{"compound": "ZnIr3Y2", "space_group": "R-3m", "method": "r2SCAN meta-GGA", "shear modulus [GPa]": 62.9, "Young's modulus [GPa]": 168, "Poisson ratio": 0.34, "density [g/cm³]": 12.8, "hydrostatic bulk modulus [GPa]": 173, "universal anisotropy index": 0.66}
{"compound": "Ti5Si3N", "space_group": "P6_3/mcm", "method": "r2SCAN meta-GGA", "shear modulus [GPa]": 130, "Young's modulus [GPa]": 312, "Poisson ratio": 0.20, "density [g/cm³]": 4.59, "hydrostatic bulk modulus [GPa]": 171, "universal anisotropy index": 0.01}
{"compound": "AlZnAgSc", "space_group": "F-43m", "method": "r2SCAN meta-GGA", "shear modulus [GPa]": 39.8, "Young's modulus [GPa]": 105, "Poisson ratio": 0.32, "density [g/cm³]": 6.02, "hydrostatic bulk modulus [GPa]": 99.9, "universal anisotropy index": 1.9}
{"compound": "AlZn2Mg3", "space_group": "Fd-3m", "method": "r2SCAN meta-GGA", "shear modulus [GPa]": 35.5, "Young's modulus [GPa]": 89.0, "Poisson ratio": 0.25, "density [g/cm³]": 3.51, "hydrostatic bulk modulus [GPa]": 60.4, "universal anisotropy index": 0.01}